DFT results

Q: What does transition-state theory on HSE06-D3(BJ)//r2SCAN+rVV10 give for MoO2Cl2 adsorbed on Si(100)-(2×1) with two Cl per dimer, one on each dimer atom (in-plane cell area 1.18 nm²) (remark: not checked against measurements)?
A: The log10 of the first-order rate constant for molecular desorption in s⁻¹ at 150 °C is 12.7.

Task: estimate the transition-state theory on optB88-vdW//r2SCAN+rVV10 result for SiH2I2 adsorbed on a full inhibitor layer of (dimethylamino)trimethylsilane (bound by SiMe3(NMe2) → SiC5H14N* + ½ H2; 2.0 per nm²) on bare (110) face of tungsten (in-plane cell area 1.48 nm²) (remark: not checked against measurements; with estimated vibrations).
Answer: log10 of the first-order rate constant for molecular desorption in s⁻¹ at 250 °C 12.9

Task: estimate the transition-state theory on rev-vdW-DF2//r2SCAN+rVV10 result for methoxo(methyl)bis(methylcyclopentadienyl)hafnium adsorbed on a full inhibitor layer of trimethoxy(propyl)silane (bound by Si(nPr)(OMe)3 + H* → SiC5H13O2* + CH4O; 2.8 per nm²) on OH-terminated amorphous SiO<sub>2</sub> (4.1 OH nm⁻²) (in-plane cell area 1.45 nm²) (remark: not checked against measurements; one patch of a glass that a learned potential made; the slab has a lower form; with estimated vibrations).
Answer: log10 of the first-order rate constant for molecular desorption in s⁻¹ at 150 °C 12.3

Q: What does transition-state theory on HSE06-D3(BJ)//r2SCAN+rVV10 give for (cyclopentadienyl)tris(dimethylamido)hafnium adsorbed on a full inhibitor layer of 1,2,4-triazole (bound by triazole + NH2* → C2H2N3* + NH3; 3.4 per nm²) on amorphous Si<sub>3</sub>N<sub>4</sub> with 4.3×10¹⁴ cm⁻² NH<sub>2</sub> and 4.3×10¹⁴ cm⁻² NH (in-plane cell area 1.16 nm²) (remark: not checked against measurements; one patch of a glass that a learned potential made; the slab has a lower form; with estimated vibrations)?
A: The log10 of the first-order rate constant for molecular desorption in s⁻¹ at 150 °C is 12.0.

Task: estimate the transition-state theory on optB88-vdW//r2SCAN+rVV10 result for dicarbonyl(cyclopentadienyl)(ethyl)ruthenium adsorbed on a full inhibitor layer of (dimethylamino)trimethylsilane (bound by SiMe3(NMe2) → SiC5H14N* + ½ H2; 1.9 per nm²) on bare (0001) face of ruthenium (in-plane cell area 1.57 nm²) (remark: not checked against measurements; with estimated vibrations).
Answer: log10 of the first-order rate constant for molecular desorption in s⁻¹ at 150 °C 11.4 and log10 of the first-order rate constant for molecular desorption in s⁻¹ at 250 °C 12.6

Task: estimate the transition-state theory on optB88-vdW//r2SCAN+rVV10 result for (cyclopentadienyl)tris(dimethylamido)hafnium adsorbed on a full inhibitor layer of pyridine (bound by pyridine → C5H4N* + ½ H2; 4.7 per nm²) on bare (111) face of copper (in-plane cell area 1.48 nm²) (remark: not checked against measurements; with estimated vibrations).
Answer: log10 of the first-order rate constant for molecular desorption in s⁻¹ at 150 °C 10.7 and log10 of the first-order rate constant for molecular desorption in s⁻¹ at 250 °C 12.3

Task: estimate the transition-state theory on rev-vdW-DF2//r2SCAN+rVV10 result for Mo(CO)6 adsorbed on a full inhibitor layer of butyl(dimethylamino)dimethylsilane (bound by SiMe2(nBu)(NMe2) + H* → SiC6H15* + C2H7N; 2.7 per nm²), less one molecule per cell, on OH-terminated amorphous Al<sub>2</sub>O<sub>3</sub> (7.2 OH nm⁻²) (in-plane cell area 1.11 nm²) (remark: not checked against measurements; one patch of a glass that a learned potential made; the reference layer relaxed to a lower form; the slab has a lower form; with estimated vibrations).
Answer: log10 of the first-order rate constant for molecular desorption in s⁻¹ at 150 °C 12.9